Calculated properties

crystal, space group, system, method, result
Mo6IrPt, P4/mmm, -, DFT (r2SCAN), density of states within about 0.2 eV of the Fermi level 0.870 states/eV per atom
Ba2ScO3, Immm, under uniaxial strain of +1.5% in the [001] direction, DFT (r2SCAN), "density of states within about 0.2 eV of the Fermi level 0.121 states/eV per atom; energy relative to the unstrained cell 1.607 meV/atom; uniaxial stress, positive in tension 1.817 GPa"
TiNbSiC, P-6m2, -, LDA (VWN), density of states within about 0.2 eV of the Fermi level 0.546 states/eV per atom
Ni6HfAl, P-6m2, -, rev-vdW-DF2, density of states within about 0.2 eV of the Fermi level 0.820 states/eV per atom
CoPtSi, F-43m, lattice fixed to that of IrPtSi, r2SCAN+SOC, "density of states within about 0.2 eV of the Fermi level 0.493 states/eV per atom; largest spin moment on one atom 0.590 μB; largest orbital moment on one atom, in size 0.005 μB"
WV2Si6, C222, -, SCAN, density of states within about 0.2 eV of the Fermi level 0.431 states/eV per atom
Ti2S3Se, Pm, -, r2SCAN+rVV10, density of states within about 0.2 eV of the Fermi level 0.116 states/eV per atom
BaAgCuAs2, I-4m2, -, r2SCAN+SOC, density of states within about 0.2 eV of the Fermi level 0.330 states/eV per atom